Q: What does r²SCAN on HSE06 geometries give for the Cl-vacancy pair (Cl_O–v_O) in monoclinic zirconium(IV) oxide (charge 0, spin 1/2, on the O site with 3 Zr at a mean 2.09 Å and the O site with 3 Zr at a mean 2.09 Å, about C1 symmetry, nucleus: Zr with 6 O at 2.03 to 2.32 Å and 1 Cl at 2.47 Å, 4.59 Å from the atom with the most spin) (remark: hardly checked against measurements for such a metal; much of the isotropic part may be the PAW potential's error; the isotropic part is numerically unsure by about 3 MHz; the orbital term is left out, and may be large; the isotropic part lacks core polarization; in a test radical the isotropic part was over 25% off the all-electron value)?
A: The a_iso(⁹¹Zr) is -5.41 MHz.

Task: estimate the PBEsol on HSE06 geometries result for the Sc-Ta pair (Sc_Hf–Ta_Hf) in ordered Hf0.5Zr0.5O2 (Pc) (polar orthorhombic phase, Hf and Zr in alternate (001) planes, charge -1, spin 1/2, about C1 symmetry, nucleus: Zr with 7 O at 2.04 to 2.26 Å, 3.44 Å from the atom with the most spin) (remark: hardly checked against measurements for such a metal; the isotropic part is numerically unsure by about 3 MHz; the isotropic part lacks core polarization).
Answer: a_iso(⁹¹Zr) -6.92 MHz